{"compound": "reaction Hf(CH3O)(MeCp)2(CH3)* → Hf(CH3O)(MeCp)2* + CH3* on Si-terminated HfSi(210) (axes b < c < a)", "method": "harmonic transition-state theory on RPBE//rev-vdW-DF2", "log10 of the reverse rate constant in s⁻¹ at 300 °C, per site at unit coverages": 5.7, "log10 of the reactive sticking coefficient at 300 °C": -17.5}
{"compound": "Cl-doped wurtzite CdSe (P6₃mc) with 6.25% of the Se sites replaced by Cl (1.1×10²¹ cm⁻³)", "system": "periodic array of neutral dopants, at the undoped r2SCAN+rVV10 lattice, no spin-orbit coupling", "method": "TASK on r²SCAN geometries", "remark": "not checked against measurements", "Fermi level relative to the conduction band minimum in the rigid-band model of the undoped host with the same number of electrons [eV]": 1.351, "D(E_F) for rigid bands of the pure host at matched electron density [per eV per cm³]": 2.2e+21}